First-principles data

1. InGaAsSb (Cm, #8), In_Ga[0] (site 1 of 3), 36-atom host supercell, chemical potentials taken from the elemental phases: r2SCAN E_f 0.06 eV
2. In2Al3As3Sb2 (Imm2, #44), V_Sb[0] (next to 4 In), 50-atom host supercell, chemical potentials taken from the elemental phases: r²SCAN+rVV10 (remark: doubtful: it includes the strain energy of another functional's geometry) E_f 1.24 eV
3. Cs2LaLuS4 (P-3m1, #164), O_i[0], 32-atom host supercell, chemical potentials taken from the elemental phases: HSE06 (remark: doubtful: it includes the strain energy of another functional's geometry) E_f -0.71 eV
4. Pd3Sn (I4/mmm, #139), Sn_Pd[0] (site 2 of 2), 32-atom simulation cell, Pd-rich chemical potentials: r²SCAN+SOC (remark: doubtful: it includes the strain energy of another functional's geometry) E_f 3.23 eV
5. ScIn2S4 (Imma, #74), Sc_In[0] (4-fold site), 28-atom host supercell, chemical potentials taken from the elemental phases: PBEsol E_f -2.65 eV
6. Ca4LuB3O10 (Cm, #8), V_O[0] (site 4 of 6), 36-atom host supercell, chemical potentials taken from the elemental phases: r2SCAN E_f 6.60 eV
7. CoTcCl6 (P-31m, #162), V_Cl[0], 24-atom host supercell, chemical potentials taken from the elemental phases: r²SCAN+rVV10 E_f 3.13 eV
8. YCu4Ga (Cmmm, #65), Y_i[0], 36-atom host supercell, chemical potentials taken from the elemental phases: PBEsol E_f 2.20 eV